compound  symmetry  system  functional  result
SbB3N4  P-4m2  -  r2SCAN  D(E) averaged from about 0.2 eV below to about 0.2 eV above E_F 0.158 states/eV per atom
ScZn2  P-3m1  -  r2SCAN  D(E) averaged from about 0.2 eV below to about 0.2 eV above E_F 0.518 states/eV per atom; intraband plasma frequency ω_p (isotropic average) 4.572 eV; ħω_p,ab 4.198 eV; free-carrier plasma energy in the c direction 5.242 eV; orientationally averaged ρλ figure of merit 12.48 10⁻¹⁶ Ω m²; ab-plane ρ × λ 14.26 10⁻¹⁶ Ω m²
RhIn2  P4/mmm  -  r2SCAN  D(E) averaged from about 0.2 eV below to about 0.2 eV above E_F 0.460 states/eV per atom; average electron speed at the Fermi level 7.481 10⁵ m/s; intraband plasma frequency ω_p (isotropic average) 6.138 eV; ħω_p,ab 6.705 eV; free-carrier plasma energy in the c direction 4.807 eV; orientationally averaged ρλ figure of merit 11.27 10⁻¹⁶ Ω m²
Pt3CuAl2  P3m1  (0001) biaxial strain, ε = +1.2%  r2SCAN  D(E) averaged from about 0.2 eV below to about 0.2 eV above E_F 0.457 states/eV per atom; E_strained − E_unstrained 3.436 meV per atom; avg. in-plane stress (+ = tension) 3.056 GPa
BaCaIr2Ge6  Amm2  at 3 GPa  HSEsol+SOC  D(E) averaged from about 0.2 eV below to about 0.2 eV above E_F 0.302 states/eV per atom
HfOsP  P-62m  -  TM  D(E) averaged from about 0.2 eV below to about 0.2 eV above E_F 0.571 states/eV per atom
HfNi5  Cmmm  fixed HfPd5 cell  PBEsol+SOC  D(E) averaged from about 0.2 eV below to about 0.2 eV above E_F 1.478 states/eV per atom; max. atomic spin moment m_s 0.104 μ_B; maximum absolute local orbital moment 0.012 μ_B
YCu4Zn2  I4/mmm  (001) biaxial strain, ε = +1.5%  PBEsol  D(E) averaged from about 0.2 eV below to about 0.2 eV above E_F 0.461 states/eV per atom; E_strained − E_unstrained 4.635 meV per atom; avg. in-plane stress (+ = tension) 3.417 GPa
CaNi2Al  R-3m  -  WC  D(E) averaged from about 0.2 eV below to about 0.2 eV above E_F 0.609 states/eV per atom; average electron speed at the Fermi level 4.568 10⁵ m/s
BaIrSiO6  P312  -  r2SCAN  D(E) averaged from about 0.2 eV below to about 0.2 eV above E_F 0.197 states/eV per atom; max. atomic spin moment m_s 1.266 μ_B
BaAg2  P6/mmm  -  HSE06  D(E) averaged from about 0.2 eV below to about 0.2 eV above E_F 0.393 states/eV per atom; average electron speed at the Fermi level 6.150 10⁵ m/s; G_H 14.77 GPa; isotropic Young's modulus in the Voigt–Reuss–Hill (VRH) scheme 38.25 GPa; elastic tensor component C11 59.70 GPa; elastic tensor component C12 32.29 GPa
MgTaNi2  P4/mmm  on the lattice of MgTaRh2  PBEsol  D(E) averaged from about 0.2 eV below to about 0.2 eV above E_F 0.725 states/eV per atom; average electron speed at the Fermi level 3.490 10⁵ m/s